{"formula": "tetragonal BaRh₂GaAs", "sg": "No. 107", "case": "(100) surface plane, 6.3 Å thick film", "xc": "HISS", "E_vac − EF [eV]": 3.77}
{"formula": "rhombohedral Ba₂Pt₂Al", "sg": "No. 166", "case": "(101̄0) surface plane, 5.0 Å thick film", "xc": "HSE06", "remark": "doubtful: the cells may differ in a second way, such as a distortion that only some of them made, so their differences needn't come from the stated change", "E_vac − EF [eV]": 2.57}
{"formula": "PtPd2Ag6", "sg": "C2/m", "case": "(100) surface, 4.2 Å film", "xc": "HSE06", "E_vac − EF [eV]": 4.29}
{"formula": "MgLa2P2", "case": "(100) film, about 12 Å thick (on the ordered crystal's own axes), with Sc for the outermost La", "xc": "HSE06", "E_vac − EF [eV]": 3.30}
{"formula": "orthorhombic SrNi₂Si", "sg": "No. 59", "case": "(100) surface plane, 6.0 Å thick film", "xc": "LDA", "E_vac − EF [eV]": 3.58}
{"formula": "orthorhombic Pd₃Se₂", "sg": "No. 63", "case": "(100) surface plane, 3.6 Å thick film", "xc": "LDA", "E_vac − EF [eV]": 5.13}
{"formula": "Y4NbN5", "sg": "I4", "case": "(110) surface, 15.8 Å film", "xc": "r2SCAN", "E_vac − EF [eV]": 2.43}
{"formula": "tetragonal TaWN", "sg": "No. 129", "case": "(100) surface plane, 7.7 Å thick film", "xc": "r2SCAN", "E_vac − EF [eV]": 3.96}
{"formula": "tetragonal YRhNiB₂C", "sg": "No. 119", "case": "(100) surface plane, 5.4 Å thick film", "xc": "TM", "E_vac − EF [eV]": 4.14}
{"formula": "hexagonal Ca₆NiSb₂", "sg": "No. 189", "case": "(101̄0) surface plane, 14.2 Å thick film", "xc": "MS-PBEl", "E_vac − EF [eV]": 2.67}
{"formula": "rhombohedral PdPt₂Sb₂", "sg": "No. 166", "case": "(101̄1) surface plane, 10.3 Å thick film", "xc": "HSE06", "E_vac − EF [eV]": 4.85}
{"formula": "Ti₂C", "case": "(100)-oriented film, approximately 10 Å thick, with Zr on the outermost Ti sites", "xc": "HSE06", "remark": "doubtful", "E_vac − EF [eV]": 3.59}
{"formula": "tetragonal Nb₄Mo₃Cr", "sg": "No. 123", "case": "(110) surface plane, 9.0 Å thick film", "xc": "SOGGA", "E_vac − EF [eV]": 4.48}
{"formula": "orthorhombic ZrNb₂C₂", "sg": "No. 71", "case": "(100) surface plane, 9.7 Å thick film", "xc": "r2SCAN+SOC", "E_vac − EF [eV]": 3.40}
{"formula": "BaCu₂Al", "case": "(101̄0)-oriented film, ca. 7 Å thick, in the ordered crystal's own setting, outermost Cu sites occupied by Co", "xc": "HSE12s", "remark": "doubtful: the run may have ended in a false, metastable or unconverged electronic or spin state", "E_vac − EF [eV]": 3.15}
{"formula": "LaZr2Ir2", "sg": "I4/mmm", "case": "(100) surface, 9.0 Å film", "xc": "r2SCAN+SOC", "E_vac − EF [eV]": 3.56}